Simulation summary

Within r2SCAN+rVV10, Bi<sub>12</sub>Ru<sub>4</sub>Sr in Im-3, #204 is found to have a mean atoms-in-molecules (AIM) charge on Sr of 1.40 e, a mean atoms-in-molecules (AIM) charge on Ru of -0.48 e and a mean atoms-in-molecules (AIM) charge on Bi of 0.04 e.
Within r2SCAN+rVV10, CaP15 in P-1 is found to have a formation energy from the elements of -0.16 eV per atom.